amorphous Ga-Zn oxide (Ga:Zn = 1:1), O atom (bonded to 3 Ga at 1.83 to 1.90 Å), defect-free, quenched sample 6 by r2SCAN with semicore states (remark: such values missed their lab check; a learned potential made the glass) -> quadrupole coupling C_Q of ¹⁷O 5.61 MHz
amorphous In-Zn oxide (In:Zn = 1:2), O atom (bonded to 1 In and 3 Zn at 1.94 to 2.24 Å), defect-free, quenched sample 5 by LAK on r2SCAN geometries (remark: such values missed their lab check; a learned potential made the glass) -> quadrupole coupling C_Q of ¹⁷O -1.38 MHz
a-InZnO (In:Zn = 1:1), O atom (bonded to 1 In and 2 Zn; to 2 In and 2 Zn without the defect; 2.78 Å from the defect) at interstitial H (charge -1; as a hydroxyl; nearest metals Zn at 2.5 Å, Zn at 2.5 Å, In at 2.6 Å, In at 2.9 Å and In at 3.1 Å) by r²SCAN (remark: such values missed their lab check; a learned potential made the glass; it may ionize in a larger cell; metals trap two of the electrons, and in HSE06 such forms are almost never as stable as charge +1; includes a lasting rearrangement of the glass) -> quadrupole coupling C_Q of ¹⁷O 3.72 MHz, field-gradient asymmetry η 0.71
amorphous multicomponent oxide with In, Ga and Zn cations in a mole ratio of 2:1:3, O atom (bonded to 1 In and 3 Zn at 1.97 to 2.10 Å), quenched structure 7, no defects by LAK on r2SCAN geometries (remark: such values missed their lab check; a learned potential made the glass) -> quadrupole coupling C_Q of ¹⁷O -2.83 MHz
amorphous multicomponent oxide with In, Ga and Zn cations in a mole ratio of 3:2:1, O atom (bonded to 3 In and 1 Ga; 3.65 Å from the defect) at an O vacancy (charge +2; the missing O was bonded to 4 In; nearest metals In at 2.3 Å, In at 2.4 Å, In at 2.6 Å, In at 2.7 Å and Ga at 3.3 Å) by r²SCAN (remark: such values missed their lab check; a learned potential made the glass; the structure isn't a minimum in HSE06) -> quadrupole coupling C_Q of ¹⁷O -2.80 MHz, field-gradient asymmetry η 0.83
a-InGaO (In:Ga = 2:1), O atom (bonded to 3 In and 1 Ga at 1.88 to 2.33 Å), quenched structure 5, no defects by r2SCAN with semicore states (remark: such values missed their lab check; a learned potential made the glass) -> quadrupole coupling C_Q of ¹⁷O 2.18 MHz
amorphous In-Ga-Zn oxide (In:Ga:Zn = 1:1:4), O atom (bonded to 1 In and 3 Zn; 3.79 Å from the defect) at an O vacancy with one H 2.9 Å away (charge -1; as H on metal; the missing O was bonded to 4 Zn; the metals nearest to the vacant site are Zn at 1.1 Å, Zn at 1.6 Å, Zn at 2.2 Å, Zn at 3.2 Å and Zn at 3.3 Å) by HSE06 on r2SCAN geometries (remark: such values missed their lab check; a learned potential made the glass; metals trap two of the electrons, and in HSE06 such forms are almost never as stable as charge +1; includes a lasting rearrangement of the glass) -> quadrupole coupling C_Q of ¹⁷O -1.39 MHz
amorphous Ga-Zn oxide (Ga:Zn = 2:1), O atom (bonded to 3 Ga at 1.84 to 1.94 Å), defect-free, quenched sample 4 by r2SCAN with semicore states (remark: such values missed their lab check; a learned potential made the glass) -> quadrupole coupling C_Q of ¹⁷O 4.22 MHz
amorphous multicomponent oxide with In, Ga and Zn cations in a mole ratio of 2:3:1, O atom (bonded to 1 In, 2 Ga and 1 Zn; 2.71 Å from the defect) at an O vacancy holding one H (charge -1; as H on metal; the missing O was bonded to 1 In and 2 Ga; nearest metals Ga at 1.7 Å, In at 1.8 Å, Ga at 2.1 Å, Ga at 3.0 Å and Ga at 3.5 Å) by r²SCAN (remark: such values missed their lab check; a learned potential made the glass; the structure isn't a minimum in HSE06; metals trap two of the electrons, and in HSE06 such forms are almost never as stable as charge +1; includes a lasting rearrangement of the glass) -> quadrupole coupling C_Q of ¹⁷O 2.93 MHz, field-gradient asymmetry η 0.82
amorphous In-Ga oxide (In:Ga = 1:2), O atom (bonded to 1 In and 2 Ga; 2.61 Å from the defect) at interstitial H (charge -1; as H on metal; nearest metals Ga at 1.7 Å, In at 2.1 Å, Ga at 2.5 Å, Ga at 3.1 Å and Ga at 3.4 Å) by HSE06 on r2SCAN geometries (remark: such values missed their lab check; a learned potential made the glass; usually not the lowest form at this charge) -> quadrupole coupling C_Q of ¹⁷O 5.38 MHz
amorphous multicomponent oxide with In, Ga and Zn cations in a mole ratio of 3:1:2, O atom (bonded to 3 Ga; 2.86 Å from the defect) at interstitial H (charge -1; as a hydroxyl; nearest metals Ga at 2.3 Å, Zn at 2.6 Å, In at 2.7 Å, Ga at 2.8 Å and In at 2.8 Å) by HSE06 on r2SCAN geometries (remark: such values missed their lab check; a learned potential made the glass; it may ionize in a larger cell; metals trap two of the electrons, and in HSE06 such forms are almost never as stable as charge +1) -> quadrupole coupling C_Q of ¹⁷O 6.74 MHz
amorphous In-Ga oxide (In:Ga = 1:1), O atom (bonded to 1 In and 2 Ga; 2.08 Å from the defect) at an O vacancy holding two H (charge +2; as one H on metal and a hydroxyl; the missing O was bonded to 2 In and 1 Ga; nearest metals Ga at 1.8 Å, In at 2.3 Å, In at 2.9 Å, In at 3.7 Å and Ga at 3.7 Å) by LAK on r2SCAN geometries (remark: such values missed their lab check; a learned potential made the glass; the sign means little, as η is near 1) -> quadrupole coupling C_Q of ¹⁷O -3.11 MHz
amorphous In-Zn oxide (In:Zn = 1:5), O atom (bonded to 1 In and 3 Zn at 1.94 to 2.11 Å), defect-free, quenched sample 3 by r2SCAN with semicore states (remark: such values missed their lab check; a learned potential made the glass; the sign means little, as η is near 1) -> quadrupole coupling C_Q of ¹⁷O -2.18 MHz
a-InZnO (In:Zn = 2:1), O atom (bonded to 4 Zn; 2.73 Å from the defect) at interstitial H (charge -1; as H on metal; nearest metals Zn at 1.6 Å, Zn at 2.2 Å, Zn at 2.7 Å, In at 2.8 Å and Zn at 3.0 Å) by HSE06 on r2SCAN geometries (remark: such values missed their lab check; a learned potential made the glass; usually not the lowest form at this charge; includes a lasting rearrangement of the glass; the sign means little, as η is near 1) -> quadrupole coupling C_Q of ¹⁷O 1.65 MHz
amorphous multicomponent oxide with In, Ga and Zn cations in a mole ratio of 3:1:1, O atom (bonded to 3 In at 2.07 to 2.11 Å), quenched structure 8, no defects by r2SCAN with semicore states (remark: such values missed their lab check; a learned potential made the glass) -> quadrupole coupling C_Q of ¹⁷O 4.35 MHz
amorphous multicomponent oxide with In, Ga and Zn cations in a mole ratio of 1:4:1, O atom (bonded to 3 Ga; 2.81 Å from the defect) at an O vacancy (charge +2; the missing O was bonded to 1 In and 2 Ga; nearest metals Ga at 2.1 Å, In at 2.1 Å, Ga at 2.6 Å, Ga at 3.0 Å and In at 3.5 Å) by r²SCAN (remark: such values missed their lab check; a learned potential made the glass) -> quadrupole coupling C_Q of ¹⁷O 4.85 MHz, field-gradient asymmetry η 0.43
InGaZnO4 in a low-density amorphous state at 5.53 g/cm³, O atom (bonded to 1 In, 2 Ga and 1 Zn; 2.48 Å from the defect) at interstitial H (charge +1; as a hydroxyl; nearest metals Zn at 2.4 Å, Ga at 2.7 Å, Zn at 2.8 Å, Ga at 2.8 Å and Zn at 2.9 Å) by r²SCAN (remark: such values missed their lab check; a learned potential made the glass) -> quadrupole coupling C_Q of ¹⁷O -2.38 MHz, field-gradient asymmetry η 0.18
a-GaZnO (Ga:Zn = 1:2), O atom (bonded to 1 Ga and 2 Zn; 3.15 Å from the defect) at an O vacancy (charge +2; the missing O was bonded to 1 Ga and 2 Zn; nearest metals Zn at 2.0 Å, Ga at 2.0 Å, Zn at 2.2 Å, Ga at 3.2 Å and Zn at 3.2 Å) by r²SCAN (remark: such values missed their lab check; a learned potential made the glass; includes a lasting rearrangement of the glass) -> quadrupole coupling C_Q of ¹⁷O 4.60 MHz, field-gradient asymmetry η 0.37
a-InZnO (In:Zn = 5:1), O atom (bonded to 2 In and 2 Zn; 2.91 Å from the defect) at an O vacancy holding two H (charge +2; as one H on metal and a hydroxyl; the missing O was bonded to 3 In; nearest metals In at 2.0 Å, In at 2.1 Å, In at 2.3 Å, Zn at 3.4 Å and In at 3.6 Å) by HSE06 on r2SCAN geometries (remark: such values missed their lab check; a learned potential made the glass) -> quadrupole coupling C_Q of ¹⁷O 2.86 MHz
glassy Ga2O3, O atom (bonded to 2 Ga; 3.78 Å from the defect) at an O vacancy (charge 0; the missing O was bonded to 3 Ga; nearest metals Ga at 1.4 Å, Ga at 1.7 Å, Ga at 2.5 Å, Ga at 3.3 Å and Ga at 3.4 Å) by r²SCAN (remark: such values missed their lab check; a learned potential made the glass) -> quadrupole coupling C_Q of ¹⁷O 5.47 MHz, field-gradient asymmetry η 0.77
amorphous multicomponent oxide with In, Ga and Zn cations in a mole ratio of 1:3:6, O atom (bonded to 1 Ga and 3 Zn; 3.14 Å from the defect) at an O vacancy holding two H (charge 0; as two H on metals; the missing O was bonded to 4 Zn; nearest metals Zn at 1.8 Å, Zn at 2.1 Å, Zn at 2.4 Å, Zn at 2.8 Å and Ga at 3.4 Å) by LAK on r2SCAN geometries (remark: such values missed their lab check; a learned potential made the glass) -> quadrupole coupling C_Q of ¹⁷O -0.93 MHz
amorphous In-Ga oxide (In:Ga = 3:1), O atom (bonded to 3 In; to 4 In without the defect; 2.66 Å from the defect) at an O vacancy holding one H (charge -1; as H on metal; the missing O was bonded to 3 In and 1 Ga; nearest metals In at 1.9 Å, In at 2.0 Å, Ga at 2.1 Å, In at 2.7 Å and Ga at 3.7 Å) by HSE06 on r2SCAN geometries (remark: such values missed their lab check; a learned potential made the glass; it may ionize in a larger cell; metals trap two of the electrons, and in HSE06 such forms are almost never as stable as charge +1) -> quadrupole coupling C_Q of ¹⁷O 7.09 MHz
a-GaZnO (Ga:Zn = 5:1), O atom (bonded to 2 Ga and 1 Zn; 2.66 Å from the defect) at an O vacancy (charge +2; the missing O was bonded to 3 Ga; nearest metals Ga at 2.2 Å, Ga at 2.5 Å, Ga at 2.6 Å, Ga at 3.1 Å and Zn at 3.1 Å) by r²SCAN (remark: such values missed their lab check; a learned potential made the glass) -> quadrupole coupling C_Q of ¹⁷O 5.32 MHz, field-gradient asymmetry η 0.58
amorphous multicomponent oxide with In, Ga and Zn cations in a mole ratio of 1:2:1, O atom (bonded to 2 In and 1 Ga; 2.58 Å from the defect) at interstitial H (charge +1; as a hydroxyl; nearest metals Ga at 2.4 Å, Ga at 2.5 Å, In at 2.6 Å, Ga at 2.7 Å and In at 3.0 Å) by HSE06 on r2SCAN geometries (remark: such values missed their lab check; a learned potential made the glass) -> quadrupole coupling C_Q of ¹⁷O 4.08 MHz